DFT results

| crystal | system | theory | remark | E_t − E_v (+6/+4), a-In2O3 [eV] |
|---|---|---|---|---|
| S-decorated O vacancy near the interface of amorphous HfO2 on amorphous In2O3 | 0.6 Å from interface 1 on the amorphous In2O3 side | TASK | one site in one model; a metastable level in HSE06; the glass itself may hold the carrier; the passivant doesn't stay bonded at the defect; includes a wider rearrangement of the stack; the same calculation in HSE06 missed its lab check | 1.31 |